{"formula": "AlSc2Ga3N6", "sg": "P3m1", "case": "+2% [0001] uniaxial strain", "xc": "GGA-PBE", "conduction-band effective mass [mₑ]": 0.42}